r2SCAN run on AgVMoO5(TeO3) (P21/c) finished: density = 4.67 g/cm^3, energy of cohesion = 4.87 eV per atom
r2SCAN run on antiperovskite InNi3N finished: density = 8.92 g/cm^3, energy relative to the most stable decomposition products = -34 meV/atom, total DOS at the Fermi energy = 0.30 per eV per atom